Relaxed structures from a DFT study of an adlayer of atomic N on Al/Cu-terminated θ-CuAl2(101)

They can include metastable forms and reference structures, such as a clean host or a free molecule. Learned potentials proposed many of the starting structures, and made any amorphous part.

A slab (Al48Cu24N), relaxed in rev-vdW-DF2 with the first 30 atoms held:
73
Lattice="12.0884 0 0 -3.0221 11.6434 0 0 0 22.5" pbc="T T F"
Al 3.979 2.763 6
Al 10.023 2.763 6
Al 0.957 6.644 6
Al 7.001 6.644 6
Al -2.065 10.525 6
Al 3.979 10.525 6
Cu 0 1.254 6.348
Cu 6.044 1.254 6.348
Cu 3.022 5.135 6.348
Cu 9.066 5.135 6.348
Cu 0 9.016 6.348
Cu 6.044 9.016 6.348
Al 0.957 3.626 6.696
Al 7.001 3.626 6.696
Al 3.979 7.507 6.696
Al 10.023 7.507 6.696
Al 0.957 11.388 6.696
Al 7.001 11.388 6.696
Al 2.065 1.235 7.896
Al 8.11 1.235 7.896
Al -0.957 5.116 7.896
Al 5.088 5.116 7.896
Al 2.065 8.997 7.896
Al 8.11 8.997 7.896
Cu 3.022 3.607 8.244
Cu 9.066 3.607 8.244
Cu 0 7.488 8.244
Cu 6.044 7.488 8.244
Cu 3.022 11.369 8.244
Cu 9.066 11.369 8.244
Al 5.07 2.101 8.571
Al 11.121 2.104 8.582
Al 2.051 5.947 8.57
Al 8.085 5.949 8.587
Al 5.054 9.847 8.606
Al -0.966 9.863 8.583
Al 7.013 3.559 9.748
Al 4.002 7.424 9.736
Al 9.995 7.434 9.749
Al 0.97 3.571 9.75
Al 7.02 11.333 9.756
Al 0.963 11.371 9.757
Cu 9.073 2.053 10.133
Cu -0.006 5.916 10.133
Cu 6.039 5.914 10.137
Cu 9.062 9.799 10.127
Cu 3.012 2.057 10.153
Cu 2.958 9.812 10.208
Al 0.97 0.55 10.479
Al 7.013 0.519 10.498
Al 4.036 4.348 10.48
Al 10.038 4.427 10.53
Al 1.041 8.178 10.48
Al 6.985 8.252 10.501
Al 5.065 1.995 11.647
Al 11.105 2.068 11.647
Al 2.099 5.82 11.638
Al 5.066 9.828 11.639
Al 8.109 5.851 11.668
Al -1.273 9.936 11.89
Cu 3.047 0.443 12.041
Cu 9.134 0.456 12.022
Cu 6.099 4.286 12.028
Cu 8.999 8.144 12.029
Cu 3.211 8.158 12.004
Cu 0.035 4.415 12.058
N 0.137 8.688 12.107
Al 7.759 2.54 12.334
Al 1.681 2.58 12.339
Al -0.846 7.041 12.328
Al 4.746 6.336 12.368
Al 1.448 10.082 12.401
Al 7.725 10.28 12.357

A slab (Al48Cu24N), relaxed in rev-vdW-DF2 with the first 30 atoms held:
73
Lattice="12.0884 0 0 -3.0221 11.6434 0 0 0 22.5" pbc="T T F"
Al 3.979 2.763 6
Al 10.023 2.763 6
Al 0.957 6.644 6
Al 7.001 6.644 6
Al -2.065 10.525 6
Al 3.979 10.525 6
Cu 0 1.254 6.348
Cu 6.044 1.254 6.348
Cu 3.022 5.135 6.348
Cu 9.066 5.135 6.348
Cu 0 9.016 6.348
Cu 6.044 9.016 6.348
Al 0.957 3.626 6.696
Al 7.001 3.626 6.696
Al 3.979 7.507 6.696
Al 10.023 7.507 6.696
Al 0.957 11.388 6.696
Al 7.001 11.388 6.696
Al 2.065 1.235 7.896
Al 8.11 1.235 7.896
Al -0.957 5.116 7.896
Al 5.088 5.116 7.896
Al 2.065 8.997 7.896
Al 8.11 8.997 7.896
Cu 3.022 3.607 8.244
Cu 9.066 3.607 8.244
Cu 0 7.488 8.244
Cu 6.044 7.488 8.244
Cu 3.022 11.369 8.244
Cu 9.066 11.369 8.244
Al 5.074 2.094 8.587
Al 11.104 2.075 8.577
Al 8.131 5.973 8.572
Al -0.986 9.848 8.6
Al 5.035 9.855 8.552
Al 2.15 6.035 8.656
Al 0.969 3.575 9.73
Al 6.966 11.315 9.726
Al 0.933 11.361 9.741
Al 7.039 3.5 9.768
Al 10.055 7.443 9.762
Cu 6.114 5.804 10.049
Al 4.168 7.627 10.002
Cu 3.013 2.07 10.141
Cu 0.028 5.924 10.148
Cu 2.943 9.834 10.139
Cu 8.993 9.778 10.135
Cu 9.076 2.028 10.171
Al 0.965 0.508 10.493
Al 7 0.533 10.453
Al 4.019 4.426 10.5
Al 10.053 4.367 10.516
Al 0.922 8.287 10.482
Al 6.979 8.174 10.629
N 5.326 8.163 11.639
Al 5.041 2.02 11.655
Al 11.101 1.985 11.688
Al 8.096 5.844 11.673
Al 2.085 5.868 11.692
Al -1.004 9.801 11.691
Al 4.766 9.938 11.94
Cu 9.073 0.373 12.044
Cu 3.03 0.471 12.022
Cu 0.04 4.311 12.03
Cu 9.093 8.214 12.036
Cu 6.079 4.345 12.063
Cu 2.732 8.193 12.189
Al 1.734 2.602 12.332
Al -1.339 6.416 12.331
Al 1.732 10.452 12.339
Al 8.027 10.61 12.327
Al 7.708 2.5 12.354
Al 4.898 6.512 12.527

A slab (Al48Cu24N3), relaxed in rev-vdW-DF2 with the first 30 atoms held:
75
Lattice="12.0884 0 0 -3.0221 11.6434 0 0 0 22.5" pbc="T T F"
Al 3.979 2.763 6
Al 10.023 2.763 6
Al 0.957 6.644 6
Al 7.001 6.644 6
Al -2.065 10.525 6
Al 3.979 10.525 6
Cu 0 1.254 6.348
Cu 6.044 1.254 6.348
Cu 3.022 5.135 6.348
Cu 9.066 5.135 6.348
Cu 0 9.016 6.348
Cu 6.044 9.016 6.348
Al 0.957 3.626 6.696
Al 7.001 3.626 6.696
Al 3.979 7.507 6.696
Al 10.023 7.507 6.696
Al 0.957 11.388 6.696
Al 7.001 11.388 6.696
Al 2.065 1.235 7.896
Al 8.11 1.235 7.896
Al -0.957 5.116 7.896
Al 5.088 5.116 7.896
Al 2.065 8.997 7.896
Al 8.11 8.997 7.896
Cu 3.022 3.607 8.244
Cu 9.066 3.607 8.244
Cu 0 7.488 8.244
Cu 6.044 7.488 8.244
Cu 3.022 11.369 8.244
Cu 9.066 11.369 8.244
Al 8.065 5.965 8.537
Al 5.067 2.088 8.571
Al 11.082 2.073 8.587
Al 2.098 5.998 8.573
Al 5.058 9.841 8.592
Al -0.98 9.857 8.555
Al 10.004 7.483 9.558
Al 0.987 3.51 9.706
Al 0.917 11.315 9.725
Al 6.989 3.606 9.755
Al 4.022 7.46 9.77
Al 7.035 11.316 9.756
Cu 0.074 5.861 10.039
Cu 3.015 2 10.114
Cu 9.059 9.774 10.124
Cu 6.054 5.912 10.155
Cu 2.929 9.766 10.155
Cu 9.001 2.138 10.272
Al 6.954 8.259 10.417
Al 7.092 0.41 10.469
Al 0.935 0.482 10.479
Al 4.005 4.377 10.476
Al 10.021 4.589 10.659
Al 0.85 8.285 10.711
Al 11.136 2.127 11.566
Al 2.087 5.918 11.624
Al 5.094 9.734 11.657
Al 4.71 2.1 11.931
Cu 8.945 8.009 11.854
Cu 2.938 0.337 12.031
Cu 9.293 0.393 11.999
Cu 0.226 4.309 11.975
N 9.493 5.944 12.017
N 6.173 0.907 12.097
Cu 5.929 4.237 12.095
Al 7.658 5.837 12.122
N -0.457 8.279 12.101
Cu 3.076 8.271 12.057
Al -1.29 9.904 12.066
Al -0.84 6.501 12.33
Al 2.166 10.909 12.349
Al 7.466 2.308 12.393
Al 1.704 2.444 12.376
Al 4.69 6.432 12.37
Al 7.751 10.118 12.388

A slab (Al48Cu24N3), relaxed in rev-vdW-DF2 with the first 30 atoms held:
75
Lattice="12.0884 0 0 -3.0221 11.6434 0 0 0 22.5" pbc="T T F"
Al 3.979 2.763 6
Al 10.023 2.763 6
Al 0.957 6.644 6
Al 7.001 6.644 6
Al -2.065 10.525 6
Al 3.979 10.525 6
Cu 0 1.254 6.348
Cu 6.044 1.254 6.348
Cu 3.022 5.135 6.348
Cu 9.066 5.135 6.348
Cu 0 9.016 6.348
Cu 6.044 9.016 6.348
Al 0.957 3.626 6.696
Al 7.001 3.626 6.696
Al 3.979 7.507 6.696
Al 10.023 7.507 6.696
Al 0.957 11.388 6.696
Al 7.001 11.388 6.696
Al 2.065 1.235 7.896
Al 8.11 1.235 7.896
Al -0.957 5.116 7.896
Al 5.088 5.116 7.896
Al 2.065 8.997 7.896
Al 8.11 8.997 7.896
Cu 3.022 3.607 8.244
Cu 9.066 3.607 8.244
Cu 0 7.488 8.244
Cu 6.044 7.488 8.244
Cu 3.022 11.369 8.244
Cu 9.066 11.369 8.244
Al 8.056 5.915 8.538
Al 5.093 2.125 8.574
Al 11.096 2.105 8.589
Al 2.064 5.971 8.577
Al -0.994 9.837 8.585
Al 5.048 9.831 8.58
Al 10.002 7.397 9.612
Al 0.969 3.569 9.745
Al 0.901 11.342 9.732
Al 7.014 11.336 9.724
Al 7.021 3.592 9.769
Al 3.976 7.433 9.75
Cu 3.038 2.068 10.113
Cu 0.025 5.895 10.075
Cu 6.077 5.926 10.138
Cu 9.019 2.053 10.2
Cu 2.924 9.779 10.177
Cu 9.047 9.825 10.177
Al 7.167 8.154 10.445
Al 7.073 0.465 10.451
Al 0.936 0.576 10.469
Al 10.091 4.395 10.468
Al 4.044 4.48 10.498
Al 0.804 8.276 10.723
Al 2.108 5.899 11.623
Al 11.116 2.097 11.663
Al 8.259 5.822 11.692
Al 4.806 2.276 11.891
Cu 9.32 8.079 11.9
Al 4.914 9.882 11.852
Cu 9.29 0.395 12.009
Cu 2.965 0.513 12.033
Cu 0.072 4.385 12.049
Cu 3.022 8.21 12.032
N 6.176 0.989 12.074
Cu 6.152 4.429 12.075
N -0.516 8.388 12.112
N 6.313 8.652 12.078
Al -1.207 10.085 12.105
Al 5.277 7.043 12.324
Al 2.15 11.016 12.335
Al 7.531 2.346 12.388
Al 1.721 2.623 12.36
Al 7.642 10.024 12.426
Al -0.881 6.595 12.518

A slab (Al48Cu24N3), relaxed in rev-vdW-DF2 with the first 30 atoms held:
75
Lattice="12.0884 0 0 -3.0221 11.6434 0 0 0 22.5" pbc="T T F"
Al 3.979 2.763 6
Al 10.023 2.763 6
Al 0.957 6.644 6
Al 7.001 6.644 6
Al -2.065 10.525 6
Al 3.979 10.525 6
Cu 0 1.254 6.348
Cu 6.044 1.254 6.348
Cu 3.022 5.135 6.348
Cu 9.066 5.135 6.348
Cu 0 9.016 6.348
Cu 6.044 9.016 6.348
Al 0.957 3.626 6.696
Al 7.001 3.626 6.696
Al 3.979 7.507 6.696
Al 10.023 7.507 6.696
Al 0.957 11.388 6.696
Al 7.001 11.388 6.696
Al 2.065 1.235 7.896
Al 8.11 1.235 7.896
Al -0.957 5.116 7.896
Al 5.088 5.116 7.896
Al 2.065 8.997 7.896
Al 8.11 8.997 7.896
Cu 3.022 3.607 8.244
Cu 9.066 3.607 8.244
Cu 0 7.488 8.244
Cu 6.044 7.488 8.244
Cu 3.022 11.369 8.244
Cu 9.066 11.369 8.244
Al 5.09 2.145 8.518
Al 11.244 2.162 8.518
Al 8.047 5.922 8.565
Al 2.064 5.974 8.602
Al -0.974 9.842 8.579
Al 5.037 9.829 8.582
Al 9.974 7.414 9.734
Al 7.057 11.224 9.745
Al 0.972 11.349 9.749
Al 1.039 3.592 9.8
Al 3.991 7.475 9.781
Cu 9.307 1.922 9.97
Cu 3.048 2.033 10.118
Cu 6.019 5.904 10.094
Al 7.145 3.689 10.228
Cu -0.045 5.901 10.155
Cu 9.096 9.765 10.154
Al 7.017 8.335 10.326
Cu 2.978 9.864 10.264
Al 4.033 4.37 10.385
Al 1.026 0.51 10.499
Al 7.173 0.617 10.461
Al 1.09 8.156 10.488
Al 10.034 4.344 10.648
N 6.619 2.199 11.437
Al 5.059 10.015 11.621
Al 11.212 2.056 11.655
N 8.425 4.289 11.713
Al 4.811 2.012 11.771
Al 2.119 5.855 11.77
Al 7.746 5.997 11.853
Al -1.27 9.875 11.903
Cu 9.359 0.453 12.01
Cu 3.05 0.384 12.082
Cu 0.089 4.408 12.074
Cu 4.575 6.087 12.051
Cu 8.949 8.079 12.098
Cu 3.357 8.208 12.114
N 0.155 8.649 12.102
Al 8.248 2.537 12.407
Al 1.733 2.554 12.372
Al -0.841 7.008 12.365
Al 1.478 10.031 12.437
Al 7.72 10.173 12.468
Al 6.056 7.872 12.892

A slab (Al48Cu24N3), relaxed in rev-vdW-DF2 with the first 30 atoms held:
75
Lattice="12.0884 0 0 -3.0221 11.6434 0 0 0 22.5" pbc="T T F"
Al 3.979 2.763 6
Al 10.023 2.763 6
Al 0.957 6.644 6
Al 7.001 6.644 6
Al -2.065 10.525 6
Al 3.979 10.525 6
Cu 0 1.254 6.348
Cu 6.044 1.254 6.348
Cu 3.022 5.135 6.348
Cu 9.066 5.135 6.348
Cu 0 9.016 6.348
Cu 6.044 9.016 6.348
Al 0.957 3.626 6.696
Al 7.001 3.626 6.696
Al 3.979 7.507 6.696
Al 10.023 7.507 6.696
Al 0.957 11.388 6.696
Al 7.001 11.388 6.696
Al 2.065 1.235 7.896
Al 8.11 1.235 7.896
Al -0.957 5.116 7.896
Al 5.088 5.116 7.896
Al 2.065 8.997 7.896
Al 8.11 8.997 7.896
Cu 3.022 3.607 8.244
Cu 9.066 3.607 8.244
Cu 0 7.488 8.244
Cu 6.044 7.488 8.244
Cu 3.022 11.369 8.244
Cu 9.066 11.369 8.244
Al 5.064 2.104 8.581
Al 11.104 2.099 8.597
Al 2.068 5.985 8.564
Al 8.09 5.976 8.572
Al -0.988 9.82 8.563
Al 5.041 9.808 8.585
Al 7.016 3.596 9.748
Al 10 7.466 9.721
Al 0.925 11.33 9.716
Al 6.99 11.303 9.726
Al 0.968 3.582 9.759
Al 4.002 7.435 9.758
Cu 0.035 5.909 10.09
Cu 9.08 9.81 10.138
Cu 9.024 2.039 10.161
Cu 2.988 2.06 10.187
Cu 6.077 5.947 10.157
Cu 2.946 9.779 10.16
Al 7.069 0.432 10.427
Al 7.041 8.279 10.447
Al 1.003 0.47 10.473
Al 4.055 4.419 10.465
Al 10.043 4.505 10.469
Al 0.968 8.244 10.637
Al 2.098 5.855 11.614
Al 8.194 5.981 11.689
Al 5.195 9.688 11.677
Al 4.865 2.203 11.895
Al 10.79 2.272 11.894
Cu 9.121 0.344 11.992
Cu 3.111 0.435 12.01
Cu 6.17 4.357 12.042
N 6.285 0.941 12.11
N 0.07 0.993 12.085
Cu 0.028 4.41 12.052
Cu 3.141 8.268 12.059
Cu 8.975 8.331 12.078
N -0.18 8.359 12.102
Al -1.028 9.957 12.114
Al 2.265 10.951 12.344
Al 1.421 2.351 12.426
Al 7.583 2.37 12.392
Al 4.749 6.432 12.352
Al -1.003 6.722 12.388
Al 8.29 10.926 12.367

A slab (Al48Cu24N6), relaxed in rev-vdW-DF2 with the first 30 atoms held:
78
Lattice="12.0884 0 0 -3.0221 11.6434 0 0 0 22.5" pbc="T T F"
Al 3.979 2.763 6
Al 10.023 2.763 6
Al 0.957 6.644 6
Al 7.001 6.644 6
Al -2.065 10.525 6
Al 3.979 10.525 6
Cu 0 1.254 6.348
Cu 6.044 1.254 6.348
Cu 3.022 5.135 6.348
Cu 9.066 5.135 6.348
Cu 0 9.016 6.348
Cu 6.044 9.016 6.348
Al 0.957 3.626 6.696
Al 7.001 3.626 6.696
Al 3.979 7.507 6.696
Al 10.023 7.507 6.696
Al 0.957 11.388 6.696
Al 7.001 11.388 6.696
Al 2.065 1.235 7.896
Al 8.11 1.235 7.896
Al -0.957 5.116 7.896
Al 5.088 5.116 7.896
Al 2.065 8.997 7.896
Al 8.11 8.997 7.896
Cu 3.022 3.607 8.244
Cu 9.066 3.607 8.244
Cu 0 7.488 8.244
Cu 6.044 7.488 8.244
Cu 3.022 11.369 8.244
Cu 9.066 11.369 8.244
Al 5.157 2.167 8.522
Al 11.295 2.172 8.52
Al 1.996 5.932 8.621
Al 7.998 5.876 8.566
Al -0.989 9.805 8.562
Al 5.06 9.831 8.586
Al 9.968 7.389 9.677
Al 7.069 11.242 9.71
Al 0.977 11.318 9.701
Al 3.947 7.48 9.804
Cu 3.142 1.99 10.041
Cu 9.407 1.982 10.005
Al 0.936 3.584 9.98
Cu -0.107 5.91 10.127
Cu 5.926 5.897 10.147
Cu 9.068 9.691 10.121
Cu 3.022 9.915 10.236
Al 7.091 3.704 10.299
Al 1.208 0.307 10.366
Al 7.329 0.623 10.441
Al 3.915 4.436 10.409
Al 9.925 4.489 10.527
Al 1.033 8.201 10.496
Al 7.035 8.169 10.487
N 6.658 2.156 11.47
Al 11.415 1.85 11.594
Al 4.906 1.662 11.697
N 8.447 4.274 11.72
N 0.64 3.136 11.92
Al 4.936 10.115 11.879
Cu 9.47 0.492 12.024
Cu 9.068 7.949 11.987
Cu 2.968 0.43 12.138
Al 7.654 5.918 12.134
Cu 3.138 8.326 12.063
N 0.105 8.764 12.094
Al -1.409 9.914 12.109
N 3.309 4.536 12.228
N 6.34 8.872 12.155
Cu 0.029 4.92 12.325
Al 8.312 2.526 12.4
Al 2.425 2.882 12.363
Al 2.276 6.098 12.353
Al 1.417 10.14 12.411
Al 7.776 10.148 12.387
Cu 5.218 5.168 12.471
Al -0.784 7.134 12.456
Al 5.272 7.477 12.782

A slab (Al48Cu24N6), relaxed in rev-vdW-DF2 with the first 30 atoms held:
78
Lattice="12.0884 0 0 -3.0221 11.6434 0 0 0 22.5" pbc="T T F"
Al 3.979 2.763 6
Al 10.023 2.763 6
Al 0.957 6.644 6
Al 7.001 6.644 6
Al -2.065 10.525 6
Al 3.979 10.525 6
Cu 0 1.254 6.348
Cu 6.044 1.254 6.348
Cu 3.022 5.135 6.348
Cu 9.066 5.135 6.348
Cu 0 9.016 6.348
Cu 6.044 9.016 6.348
Al 0.957 3.626 6.696
Al 7.001 3.626 6.696
Al 3.979 7.507 6.696
Al 10.023 7.507 6.696
Al 0.957 11.388 6.696
Al 7.001 11.388 6.696
Al 2.065 1.235 7.896
Al 8.11 1.235 7.896
Al -0.957 5.116 7.896
Al 5.088 5.116 7.896
Al 2.065 8.997 7.896
Al 8.11 8.997 7.896
Cu 3.022 3.607 8.244
Cu 9.066 3.607 8.244
Cu 0 7.488 8.244
Cu 6.044 7.488 8.244
Cu 3.022 11.369 8.244
Cu 9.066 11.369 8.244
Al 5.177 2.14 8.568
Al 11.217 2.134 8.553
Al 1.986 5.896 8.611
Al 8.034 5.925 8.611
Al -0.966 9.839 8.566
Al 5.063 9.825 8.563
Al 3.943 7.435 9.731
Al 1.022 11.307 9.722
Al 7.048 11.288 9.703
Al 10.002 7.447 9.763
Cu 9.235 2 10.049
Al 0.857 3.582 10.007
Al 6.937 3.58 9.986
Cu 3.211 2.028 10.076
Cu 5.954 5.929 10.134
Cu -0.045 5.942 10.16
Cu 3.034 9.775 10.155
Cu 9.092 9.796 10.167
Al 1.294 0.385 10.376
Al 7.288 0.37 10.379
Al 9.93 4.543 10.4
Al 3.931 4.507 10.511
Al 1.043 8.226 10.472
Al 7.114 8.191 10.467
Al 11.305 1.688 11.613
Al 5.35 1.784 11.636
N 0.446 3.057 11.902
N 6.653 3.121 11.924
Cu 9.234 0.499 12.043
Cu 3.099 8.157 12.028
Cu 9.187 8.249 12.048
Cu 3.25 0.552 12.065
N 3.033 4.5 12.129
N 0.221 8.827 12.113
N 6.262 8.787 12.081
Al 4.794 9.991 12.059
Al -1.215 10.069 12.103
N 9.395 4.503 12.206
Al 1.963 5.987 12.167
Al 2.265 2.837 12.319
Al 8.477 2.87 12.303
Cu -0.408 4.822 12.357
Cu 6.11 4.94 12.368
Al -0.736 7.223 12.424
Al 5.304 7.187 12.415
Al 1.585 10.179 12.383
Al 7.591 10.16 12.384
Al 8.383 6.041 12.479

A slab (Al48Cu24N6), relaxed in rev-vdW-DF2 with the first 30 atoms held:
78
Lattice="12.0884 0 0 -3.0221 11.6434 0 0 0 22.5" pbc="T T F"
Al 3.979 2.763 6
Al 10.023 2.763 6
Al 0.957 6.644 6
Al 7.001 6.644 6
Al -2.065 10.525 6
Al 3.979 10.525 6
Cu 0 1.254 6.348
Cu 6.044 1.254 6.348
Cu 3.022 5.135 6.348
Cu 9.066 5.135 6.348
Cu 0 9.016 6.348
Cu 6.044 9.016 6.348
Al 0.957 3.626 6.696
Al 7.001 3.626 6.696
Al 3.979 7.507 6.696
Al 10.023 7.507 6.696
Al 0.957 11.388 6.696
Al 7.001 11.388 6.696
Al 2.065 1.235 7.896
Al 8.11 1.235 7.896
Al -0.957 5.116 7.896
Al 5.088 5.116 7.896
Al 2.065 8.997 7.896
Al 8.11 8.997 7.896
Cu 3.022 3.607 8.244
Cu 9.066 3.607 8.244
Cu 0 7.488 8.244
Cu 6.044 7.488 8.244
Cu 3.022 11.369 8.244
Cu 9.066 11.369 8.244
Al 5.231 2.214 8.474
Al 11.275 2.214 8.474
Al 1.952 5.905 8.55
Al 7.996 5.906 8.55
Al -0.993 9.82 8.57
Al 5.051 9.82 8.569
Al 3.91 7.427 9.694
Al 9.954 7.427 9.694
Al 1.011 11.25 9.724
Al 7.055 11.25 9.724
Cu 3.347 1.926 9.965
Cu 9.391 1.926 9.965
Al 1.067 3.686 10.172
Al 7.111 3.686 10.172
Cu -0.159 5.918 10.15
Cu 5.885 5.918 10.151
Cu 3.016 9.794 10.182
Cu 9.06 9.795 10.182
Al 1.204 0.512 10.427
Al 7.248 0.511 10.426
Al 3.87 4.416 10.521
Al 9.914 4.416 10.522
Al 0.97 8.205 10.466
Al 7.014 8.205 10.466
N 0.666 2.099 11.302
N 6.711 2.099 11.301
N 2.303 4.3 11.636
N 8.347 4.3 11.636
Al 4.976 2.338 11.939
Al 11.02 2.338 11.94
Al -1.278 10.022 11.946
Al 4.765 10.022 11.947
Cu 3.344 0.46 12.027
Cu 9.388 0.46 12.027
Cu 3.049 8.054 11.964
Cu 9.094 8.055 11.964
Al 1.736 5.999 12.105
Al 7.781 5.999 12.105
N 0.135 8.799 12.118
N 6.178 8.8 12.118
Al 2.192 2.553 12.347
Al 8.235 2.553 12.348
Cu -0.555 4.788 12.378
Cu 5.49 4.788 12.378
Al 1.563 10.067 12.427
Al 7.606 10.067 12.427
Al -0.805 7.194 12.483
Al 5.239 7.193 12.482

A slab (Al48Cu24N6), relaxed in rev-vdW-DF2 with the first 30 atoms held:
78
Lattice="12.0884 0 0 -3.0221 11.6434 0 0 0 22.5" pbc="T T F"
Al 3.979 2.763 6
Al 10.023 2.763 6
Al 0.957 6.644 6
Al 7.001 6.644 6
Al -2.065 10.525 6
Al 3.979 10.525 6
Cu 0 1.254 6.348
Cu 6.044 1.254 6.348
Cu 3.022 5.135 6.348
Cu 9.066 5.135 6.348
Cu 0 9.016 6.348
Cu 6.044 9.016 6.348
Al 0.957 3.626 6.696
Al 7.001 3.626 6.696
Al 3.979 7.507 6.696
Al 10.023 7.507 6.696
Al 0.957 11.388 6.696
Al 7.001 11.388 6.696
Al 2.065 1.235 7.896
Al 8.11 1.235 7.896
Al -0.957 5.116 7.896
Al 5.088 5.116 7.896
Al 2.065 8.997 7.896
Al 8.11 8.997 7.896
Cu 3.022 3.607 8.244
Cu 9.066 3.607 8.244
Cu 0 7.488 8.244
Cu 6.044 7.488 8.244
Cu 3.022 11.369 8.244
Cu 9.066 11.369 8.244
Al 5.157 2.167 8.523
Al 11.296 2.172 8.52
Al 1.995 5.932 8.621
Al 7.997 5.876 8.567
Al -0.989 9.805 8.563
Al 5.06 9.832 8.585
Al 9.968 7.39 9.678
Al 7.068 11.241 9.709
Al 0.977 11.319 9.7
Al 3.947 7.48 9.804
Cu 3.141 1.99 10.042
Cu 9.408 1.981 10.004
Al 0.935 3.584 9.982
Cu -0.11 5.909 10.128
Cu 5.925 5.897 10.147
Cu 9.069 9.691 10.121
Cu 3.022 9.915 10.236
Al 7.092 3.705 10.3
Al 1.207 0.309 10.367
Al 7.33 0.622 10.442
Al 3.913 4.437 10.409
Al 9.924 4.488 10.524
Al 1.035 8.199 10.496
Al 7.037 8.168 10.486
N 6.66 2.157 11.469
Al 11.416 1.849 11.596
Al 4.908 1.661 11.696
N 8.448 4.275 11.721
N 0.638 3.139 11.921
Al 4.937 10.114 11.88
Cu 9.47 0.491 12.023
Cu 9.069 7.948 11.989
Cu 2.969 0.431 12.137
Al 7.654 5.917 12.136
Cu 3.14 8.327 12.063
N 0.106 8.765 12.092
Al -1.408 9.915 12.108
N 3.31 4.535 12.231
N 6.342 8.871 12.154
Cu 0.035 4.924 12.329
Al 8.315 2.526 12.399
Al 2.423 2.882 12.364
Al 2.281 6.099 12.361
Al 1.418 10.14 12.409
Al 7.777 10.149 12.386
Cu 5.22 5.168 12.47
Al -0.782 7.135 12.457
Al 5.274 7.476 12.779

A slab (Al48Cu24N9), relaxed in rev-vdW-DF2 with the first 30 atoms held:
81
Lattice="12.0884 0 0 -3.0221 11.6434 0 0 0 22.5" pbc="T T F"
Al 3.979 2.763 6
Al 10.023 2.763 6
Al 0.957 6.644 6
Al 7.001 6.644 6
Al -2.065 10.525 6
Al 3.979 10.525 6
Cu 0 1.254 6.348
Cu 6.044 1.254 6.348
Cu 3.022 5.135 6.348
Cu 9.066 5.135 6.348
Cu 0 9.016 6.348
Cu 6.044 9.016 6.348
Al 0.957 3.626 6.696
Al 7.001 3.626 6.696
Al 3.979 7.507 6.696
Al 10.023 7.507 6.696
Al 0.957 11.388 6.696
Al 7.001 11.388 6.696
Al 2.065 1.235 7.896
Al 8.11 1.235 7.896
Al -0.957 5.116 7.896
Al 5.088 5.116 7.896
Al 2.065 8.997 7.896
Al 8.11 8.997 7.896
Cu 3.022 3.607 8.244
Cu 9.066 3.607 8.244
Cu 0 7.488 8.244
Cu 6.044 7.488 8.244
Cu 3.022 11.369 8.244
Cu 9.066 11.369 8.244
Al 5.088 2.107 8.435
Al 11.213 2.147 8.447
Al 1.96 5.948 8.598
Al 8.016 5.931 8.624
Al -0.968 9.798 8.587
Al 5.043 9.821 8.554
Al 6.943 3.551 9.712
Al 7.031 11.219 9.673
Al 1.07 11.34 9.734
Al 3.978 7.444 9.76
Al 9.975 7.405 9.806
Cu 9.336 1.927 9.941
Al 0.848 3.523 9.859
Cu 3.204 2.046 10.032
Cu -0.095 5.897 10.204
Cu 9.119 9.776 10.209
Cu 3.031 9.854 10.198
Al 1.451 0.29 10.307
Cu 5.948 5.838 10.291
Al 9.926 4.468 10.439
Al 3.621 4.614 10.42
Al 7.077 8.261 10.405
Al 7.19 0.621 10.452
Al 1.019 8.22 10.562
N 6.744 2.369 11.281
Al 11.181 1.6 11.528
Al 4.969 2.263 11.739
N 0.503 2.759 11.67
Al 4.863 10.033 11.907
Cu 9.205 0.457 11.978
Cu 3.158 8.206 12.014
Cu 3.316 0.573 12.069
N 9.046 4.36 12.071
Cu 9.055 8.054 12.135
N 0.053 8.917 12.121
N 6.393 8.858 12.108
Al 8.379 2.676 12.193
N 2.912 4.533 12.244
Al 2.248 2.775 12.319
Cu -0.233 4.419 12.311
Al 8.102 5.888 12.292
Al -1.192 10.288 12.347
Al 1.56 10.109 12.425
Al -0.79 7.284 12.458
Al 5.336 7.38 12.518
Al 7.578 10.301 12.531
Cu 4.78 4.762 12.627
N 6.301 5.819 12.582
Al 2.006 6.158 12.558
N 9.264 9.808 12.908
N 0.271 6.001 13.121
